DFT results

formula	space group	system	functional	remark	E_vac − EF [eV]
HfZr2N3	P-3m1	(10-10) surface, 5.5 Å film	GGA-PBE	-	3.78
Cu2Sb-type manganese aluminum germanide	P4/nmm	(100)-oriented surface, 9.6 Å thin film	GGA-PBE	-	4.55
PtPdTe4	P21/c	(001)-oriented surface, 10.0 Å thin film	GGA-PBEsol	-	4.55
NiAgIn4	I422	(100)-oriented surface, 10.2 Å thin film	GGA-PBE	-	3.83
Ca3Au	Pnma	(010)-oriented surface, 9.7 Å thin film	GGA-PBE	-	1.39
Ru3Sb	Pm-3m	(111)-oriented surface, 6.8 Å thin film	r²SCAN	-	4.46
TiSi2-type titanium digermanide	-	(001)-oriented surface, 8.8 Å thin film	GGA-PBEsol	-	4.15
TaNbC	-	(11-20)-oriented film, thickness ≈ 9 Å, V substituted for the outermost Ta	r²SCAN	doubtful	3.47
Sr3Hg2	P4/mbm	(100)-oriented surface, 13.7 Å thin film	r²SCAN+SOC	-	2.76
ZrTiSi4	P2/c	(001)-oriented surface, 6.4 Å thin film	r²SCAN	-	4.20
TaNbC2	P-6m2	(11-20)-oriented surface, 9.1 Å thin film	RPBE	-	3.43
Ni2InSb	Pmn21	(100) surface, 5.8 Å film	GGA-PBEsol	-	4.60